| Formula | Symmetry | Case | Method | Remark | Result |
|---|---|---|---|---|---|
| SnBiSbTe | R3m | - | r²SCAN+rVV10 | - | ρ 7.35 g/cm3; energy above the convex hull of competing phases -7 meV atom⁻¹; cohesive energy 2.98 eV per atom |
| MgNiO2 | R-3m | temperature: 300, mass of: Mg, mass: 58.7 | Boltzmann equation in r²SCAN+U, with Mg's mass set to 58.7 | without scattering by spins | b-axis lattice thermal conductivity κ$_l$ at room temperature from Boltzmann transport theory in r2SCAN+U, with one element assigned a different mass 25.20 W/(m K); phonon thermal conductivity in the c direction at room temperature from the BTE with r2SCAN+U force constants and an artificial mass for one element 26.22 W/(m K) |